{"compound": "tetragonal AlPt3", "space_group": "P4/mbm", "system": "Zn incorporated on the Al sublattice, 25% Zn", "method": "r²SCAN", "density of electronic states g(E) within roughly 0.4 eV on either side of the Fermi level [states/eV per atom]": 0.585}
{"compound": "SnNi4Sr2Sb3", "space_group": "P-4m2", "system": "neutral Sn antisite on the Sr site, 30-atom cell", "method": "GGA-PBEsol", "density of electronic states g(E) within roughly 0.4 eV on either side of the Fermi level [states/eV per atom]": 0.558}
{"compound": "Li3BaNb4O12", "space_group": "Im-3", "system": "neutral C interstitial, 40-atom cell", "method": "HSE06", "density of electronic states g(E) within roughly 0.4 eV on either side of the Fermi level [states/eV per atom]": 0.085}
{"compound": "Sn4MnMg", "space_group": "Fmmm", "system": "Fe incorporated on the Mn sublattice, 1 in 4", "method": "HSE06", "density of electronic states g(E) within roughly 0.4 eV on either side of the Fermi level [states/eV per atom]": 0.351, "spin polarisation near the Fermi level [%]": -5.54, "total spin moment per cell [μ_B]": 0.835, "maximum atom-resolved spin moment [μ_B]": 3.749}